First-principles data

Li2PbNpCl8 (space group P-1) / r2SCAN+rVV10 / electron density-of-states effective mass 13 m₀ / effective density of states for electrons at room temperature 1.2e+21 per cm³ / energy distance to the next-lowest conduction band with the same spin orientation 0.03 eV / separation between Ec↑ and Ec↓ 0.51 eV / hole effective mass 2.7 m₀ / mdh* 2.2 m₀
WFe2 (space group No. 227) / r²SCAN / Fe spin moment magnitude (with SOC) 2.51 μB / total ms (with SOC) 4.87 μB per formula unit
Ca5Pd (space group No. 62) / r²SCAN / cell volume per atom 36 A^3/atom
Li8Ta2O9 (space group No. 2) / r²SCAN / hydrostatic pressure coefficient of the energy gap 11.6 meV/GPa / calculated band gap volume deformation potential -1.26 eV / calculated derivative of the smallest direct gap with respect to ln V -1.04 eV / hydrostatic bulk modulus 108 GPa
Tl2Mn3Br8 (space group No. 12) / r2SCAN+U+rVV10 / calculated smallest direct gap 3.75 eV / calculated E_gap with SO coupling 3.44 eV
Ca6Pt2Ag (space group No. 71) / r²SCAN / density of states at the Fermi level with spin-orbit coupling 0.56 per eV per atom
La2Ag6In (space group No. 164) / r²SCAN / interband contribution to ε2 at 0.5 eV 82 / interband contribution to ε2 at 0.75 eV 53 / interband contribution to ε2 at 1 eV 34 / interband contribution to ε2 at 1.25 eV 28 / interband contribution to ε2 at 1.5 eV 25 / interband contribution to ε2 at 2 eV 13
LiThF5 (space group No. 88) / r²SCAN / average Li Bader charge 0.92 e / average Th Bader charge 3.08 e / average F Bader charge -0.80 e
Sc5Mg2NiPd2 (space group No. 127) / r²SCAN / first-neighbor distance r(Sc–Pd) 2.68 Å / first-neighbor distance r(Sc–Ni) 2.74 Å / first-neighbor distance r(Mg–Pd) 2.97 Å
Sr3Mn2NbO9 (space group No. 164) / r2SCAN+U / formation energy -2.9 eV per atom
ThRuSi3 (space group No. 107) / r²SCAN / formation energy -0.8 eV per atom
ScRhAu2 (space group I4/mmm) / r²SCAN / scandium 3d density of states at the Fermi energy per eV per scandium atom 0.38 / rhodium 4d density of states at the Fermi energy per eV per rhodium atom 0.33 / gold 5d density of states at the Fermi energy per eV per gold atom 0.038